Simulation summary

* C solute at the Σ3 (112)[11̄0] STGB in fcc Cu, one solute atom per 0.63 nm²: DFT (r2SCAN) (remark: not checked against measurements) free-surface segregation energy, ΔE_seg^FS, relative to interstitial solute in bulk Cu, for the lowest-energy site on either fracture surface (negative = segregation favored) -0.76 eV
* N at the Cu/TiN coincidence interface (Cu(111) ∥ TiN(111), N-terminated), one solute atom per 0.66 nm², matched at 4:3 surface cells, rotated by 30°, TiN strained by -2.4% and -2.4%: DFT (r2SCAN) (remark: not checked against measurements; an idealized interface, with no sites tried inside the TiN) free-surface segregation energy from an interstitial site in bulk Cu (negative if bound), solute on the TiN fracture surface -1.42 eV